[PBE with spin-orbit coupling in second variation] Li2TcI6 (lithium technetium iodide) (space group C2/m, #12): magnetocrystalline anisotropy energy density K calculated with PBE = 0.79 MJ/m³, MAE per magnetic atom (PBE) = 1.459 meV, PBE orbital magnetic moment of the most magnetic atom = 0.106 μB